Computed values

We ran r2SCAN+rVV10 on amorphous Hf56Sc44 oxide (remark: a learned potential made the glass) and found that its mass density (ρ) is 7.282 g/cm^3, its Young's modulus of elasticity is 150 GPa, its cation coordination number (mean) is 6.23, its average bond length is 2.110 Å and its formation energy E_f is -3.77 eV/atom.
When Ge0.46Sb0.16Te0.38 glass is calculated with r2SCAN+rVV10 (remark: a learned potential made the glass), the mass density (ρ) is 5.603 g/cm^3, the Young's modulus of elasticity is 34.1 GPa, the mean coordination number ⟨r⟩ is 3.16, the average bond length is 2.684 Å and the formation energy E_f is 0.0867 eV/atom.
We ran r2SCAN+rVV10 on Ge0.15Si0.12Sb0.27Se0.46 glass (remark: a learned potential made the glass) and found that its mass density (ρ) is 4.640 g/cm^3, its Young's modulus of elasticity is 21.3 GPa, its mean coordination number ⟨r⟩ is 2.82, its average bond length is 2.528 Å and its formation energy E_f is -0.164 eV/atom.
We ran r2SCAN+rVV10 on amorphous Al61Mg17B14Ti8 oxide (remark: a learned potential made the glass) and found that its mass density (ρ) is 3.065 g/cm^3, its Young's modulus of elasticity is 128 GPa, its cation coordination number (mean) is 4.49, its average bond length is 1.816 Å and its formation energy E_f is -3.09 eV/atom.